1. ZrTi3 (P6_3/mmc): DFT-r2SCAN G 46 GPa, Young's modulus E 120 GPa
2. Tl2BaTe2 (R-3m): r2SCAN+rVV10 cell volume per atom 38.2 Å^3/atom